rhombohedral BaPH in R3m was studied in GLLB-SC, where its CBM effective mass equals 0.48 m_0.
triclinic Na2TaNb5O16 in P1 was studied in r²SCAN (remark: doubtful), where its harmonic mean of the directional hole effective masses equals 2.248 m_0.
Within optB88-vdW, tetragonal TiRuCu in I4mm is found to have an average volume per atom of 14.0 A^3/atom.
Within MACE-MPA-0+D3(BJ) (machine-learned potential), rhombohedral CdZn4S2Te3 in R3m ((10-10)-plane biaxial strain: +0.8%) is found to have an average volume per atom of 26.1 A^3/atom.